Calculated properties

V₅Si₂O₁₃ (P1) by r2SCAN+U (remark: the magnetic order is undecided) -> maximum local magnetic moment 1.42 Bohr magnetons, saturation magnetic polarisation J_s 0.39 T, ferromagnetic stabilization energy relative to the lowest competing magnetic order 0.0 meV per magnetic atom
Laves phase Ni₃Ti₂Si by DFT-PBE -> volume 12.7 Å³/atom